Formula & Space group & Case & Method & Result \\
\hline
MgZn5O6 & Cm & - & DFT-PBE & unit cell dimension a 17.06 Å; unit-cell edge length b 3.294 Å; cell parameter along the c axis 5.281 Å; volumetric mass density 5.004 g/cm3; mean nearest-neighbor separation 1.997 Å; lattice parameter β (conventional cell) 90.00 ° \\
NaK$_2$Cl$_3$ & P$\bar{3}$m1 & (0001) in-plane biaxial strain of +2.4%, no out-of-plane cell relaxation & DFT-PBE & lowest optical phonon frequency at Γ (imaginary shown as negative) 63.66 cm⁻¹; average high-frequency dielectric constant 2.319; direction-averaged n(0) 1.523; refractive index difference n$_e$ − n$_o$ 0.000 \\
In$_3$PAs$_2$ & Imm2 & - & GFN1-xTB (tight binding) & lowest optical phonon frequency at Γ (imaginary shown as negative) 26.34 cm⁻¹ \\
KLaTi2O6 & Fm-3m & - & DFT-PBEsol & Poisson's ratio (Voigt–Reuss–Hill average) 0.255; longitudinal sound velocity v$_l$ (polycrystalline) 8.113 km/s; speed of sound (shear waves, polycrystal) 4.655 km/s; Θ$_D$ (elastic) 677.3 K \\